compound  symmetry  case  functional  remark  result  experiment
orthorhombic ZnGeO2  Cmc2_1  at 3 gigapascals  HSE06@PBE  -  computed minimum direct band gap 3.120 eV  -
monoclinic Li4Ti5V3O16  Cm  -  PBE+U  -  highest spin magnetic moment among all atomic sites 2.390 Bohr magnetons  -
monoclinic GeZr2O6  C2  -  DFT (PBE)  -  computed band-gap energy 4.5 eV  -
SrBrI  -  nanosheet  DFT (PBEsol)  doubtful  IP 6.7 eV  -
gallium monoarsenide  -  uniaxial strain ε = +1.5% along [110]  hybrid DFT (HSE06)  -  computed band-gap energy 0.9 eV  unstrained GaAs (F-43m): band gap 1.43 eV (bulk)
MgZn4Se3Te2  R3m  -  SevenNet-l3i5 (machine-learned potential)  -  K0 48 GPa  -
orthorhombic Pd2Ge  Pnma  -  DFT (PBEsol)  -  density of states N(E) averaged over approximately EF ± 0.4 eV 0.226 states/eV per atom  -
SiBr4  P21/c  +0.75% uniaxial strain along [001]  rev-vdW-DF2  -  hole effective mass (harmonic mean over directions) 2.501 mₑ; energy difference ΔE with respect to the unstrained lattice -0.020 meV/atom; axial stress under uniaxial loading (tensile positive) 0.083 GPa  -
orthorhombic InGa3As4  Amm2  +4.5% (001) biaxial strain  DFT (r2SCAN)  -  volume per atom 25 A^3/atom  -
Cr5Ga2B3  R-3m  -  DFT (PBE)  -  volume per atom 11 A^3/atom  -
tetragonal LaYB8C4  I4/mmm  -  PET-OMat-S (machine-learned potential)  -  frequency of the lowest Γ-point optical mode (negative values denote imaginary frequencies) -123.1 cm⁻¹  -
cubic dicopper selenide  Pn-3m  at 3 gigapascals  PBEsol+D3  doubtful  hole effective mass (harmonic mean over directions) 0.569 mₑ  Cu2Se (phase not stated) at ambient pressure: hole mass 0.5 m_e (300 K, approximate)